Compound, Space group, System, Theory, Remark, Result
Ni3Au2CuSn6, P-3m1, -, PET-OMat-S (machine-learned potential), -, average volume per atom 19.5 Å3/atom
NaNi2In2, P-1, -, AM05, -, DOS near EF (about ±0.4 eV) 0.617 states/eV per atom
cubic V₃W intermetallic, "Fm3̄m, #225", "(110) surface plane, 8.5 Å film", HSE06, -, theoretical energy band gap 0.00 eV
orthorhombic Mg₂Zn₅Te₇ (magnesium zinc telluride), "Imm2, #44", "neutral tellurium vacancy defect (Vac_{Te}) (site 4 of 4), 28-atom cell", HSE06, -, theoretical largest energy gap near the Fermi level 2.249 eV; theoretical electronic gap between occupied and empty levels 2.249 eV
trigonal Mo3 Se7 Te1 V1, "P3m1, #156", -, HSE06+D3(BJ), -, DOS near EF (about ±0.4 eV) 0.077 states/eV per atom; spin polarization near EF 3.47 %; max. atomic spin moment ms 1.191 μ_B
orthorhombic Cs₂AgCuO₄ (cesium silver copper oxide), "Amm2, #38", "(010) surface plane, 5.2 Å film", HSE06, -, E_vac − E_CBM 1.25 eV
orthorhombic TaPt₂ intermetallic, "Cmcm, #63", "(001) surface plane, 11.8 Å film", HSE06, doubtful: it includes the strain energy of another functional's geometry, surface energy 2.04 J/m2
KH3Cu2Se2O10, C2/m, "neutral H vacancy (2-fold site), 36-atom cell", r2SCAN, -, mean radial displacement of the defect's first coordination shell (positive outward) 0.221 Å; maximum displacement of a host atom from its unrelaxed position 0.238 Å